At the transition-state theory on r2SCAN on r2SCAN+rVV10 geometries level, one H2O molecule in amorphous GeSe2 (remark: not checked against measurements; a learned potential made the glass; uncertain by an order of magnitude or more; a real film may be far more permeable; in some cells a lower path may be missing, or the top is approximate, as no saddle converged, or one of the path's saddles is unconfirmed, so the barrier may be too low) shows a log10 of the permeability in mol/(m s Pa) (dilute gas, 200 °C, median over 5 cells) of -17.7 and a log10 of the permeability in mol/(m s Pa) (dilute gas, 400 °C, median over 5 cells) of -16.8.
At the transition-state theory on PBE0-D3(BJ) on r2SCAN+rVV10 geometries level, one Kr atom in a-Al3O3N (remark: not checked against measurements; a learned potential made the glass; uncertain by an order of magnitude or more; a real film may be far more permeable; in some cells a lower path may be missing, or what the saddle joins is unconfirmed, or the top is approximate, as no saddle converged, or the gas only turns or shifts at the saddle, or one of the path's saddles is unconfirmed, so the barrier may be too low) shows a log10 of the permeability in mol/(m s Pa) (dilute gas, 25 °C, median over 5 cells) of -121.6, a log10 of the permeability in mol/(m s Pa) (dilute gas, 200 °C, median over 5 cells) of -82.1 and a log10 of the permeability in mol/(m s Pa) (dilute gas, 400 °C, median over 5 cells) of -62.0.